Computed values

When monoclinic Cu<sub>2</sub>NiSnO<sub>4</sub> (P2/m, No. 10) is calculated with r2SCAN, the mass density is 6.32 g cm⁻³, the E<sub>hull</sub> (compound itself excluded from the hull) is 22 meV atom⁻¹ and the cohesive energy E<sub>c</sub> is 4.55 eV/atom.
As measured, Tb (hexagonal, P63/mmc) has a density of 8.27 g/cm³ (293 K). When hexagonal Tb (elemental terbium) (P6<sub>3</sub>/mmc, No. 194) is calculated with optB86b-vdW, the mass density is 8.64 g cm⁻³, the E<sub>hull</sub> (compound itself excluded from the hull) is -11 meV atom⁻¹ and the density of states at the Fermi level is 1.32 per eV per atom.